Calculated properties

r²SCAN predicts that hcp Mg (P63/mmc) (remark: doubtful) has a mean Fermi velocity of 9.251 10⁵ m/s.

PBE+D3(BJ) predicts that orthorhombic InAs (Pmmn) (remark: doubtful) has a mean Fermi velocity of 10.04 10⁵ m/s.